1. ordered MgSn<sub>0.25</sub>Si<sub>0.75</sub>N<sub>2</sub> (P-4, tetragonal): DFT (PBEsol) lattice constant a 4.659 Å, lattice constant c 8.401 Å
2. BP (P63/mmc), sheet, 2 layers: DFT-LDA (remark: doubtful: the gap is so narrow that the bands may be inverted) hole mass (harmonic mean over directions) 0.087 m_e
3. BaAg<sub>2</sub>TiSe<sub>4</sub> (I222, orthorhombic), (001) face, 8.4 Å thick film: DFT-LDA (remark: doubtful: it includes the strain energy of another functional's geometry) surface energy 0.4 J/m2
4. ZnSiN<sub>2</sub> (R3m, rhombohedral): PET-MAD-S 1.6+D3(BJ) (machine-learned potential) elastic constant C44 83.60 GPa
5. B20 MnSi (P213), (001) surface, 9.0 Å film: DFT (PBE) (remark: doubtful: it includes the strain energy of another functional's geometry) surface energy 2.1 J/m2
6. TaMo4 (Fmmm), (010) surface, 4.5 Å film: DFT (PBE) surface energy 2.7 J/m2
7. β-Ga<sub>2</sub>O<sub>3</sub>, (100) face, 6.0 Å thick film: revPBE computed smallest direct gap 2.368 eV; vs observed: bulk Ga2O3 (β, C2/m): smallest direct gap = 4.9 eV (ARPES)
8. ordered W<sub>0.75</sub>Mo<sub>0.25</sub> (Cmmm, orthorhombic), (010) face, 6.7 Å thick film: r2SCAN+SOC surface energy 3.5 J/m2